DFT results

With B3PW91, we obtain for Cs4KRb3Te4 [P-43m] (remark: doubtful: it includes the strain energy of another functional's geometry) a mixing energy relative to CsRbTe and CsKTe in the F-43m structure of 0.364 meV atom⁻¹.
With DFT-HSE06, we obtain for Cs₄K₃RbTe₄ [P-43m] (remark: doubtful: it includes the strain energy of another functional's geometry) a mixing energy relative to CsRbTe and CsKTe in the F-43m structure of 0.402 meV atom⁻¹.